formula & space group & system & method & remark & principal ⁶⁹Ga hyperfine value (smallest in size) [MHz] & principal ⁶⁹Ga hyperfine value (middle in size) [MHz] & principal ⁶⁹Ga hyperfine value (largest in size) [MHz] \\
\hline
β-Ga2O3 & C2/m, #12 & pair made of iron incorporated on the gallium sublattice and tin incorporated on the gallium sublattice, charge +1, spin 5/2, on the Ga site with 6 O at a mean 2.00 Å and the Ga site with 6 O at a mean 2.00 Å, about C1 symmetry, nucleus: Ga with 4 O at 1.83 to 1.86 Å, 3.26 Å from the atom with the most spin & HSE06 & the isotropic part lacks core polarization & 3.76 & 4.39 & 6.45 \\
GaN & - & pair made of iron incorporated on the gallium sublattice and the nitrogen self-interstitial, charge +2, spin 2, about C1 symmetry, nucleus: Ga with 4 N at 1.94 to 1.97 Å, 3.26 Å from the atom with the most spin & HSE06 & may be spin-contaminated; the isotropic part lacks core polarization & 4.95 & 5.41 & 9.54 \\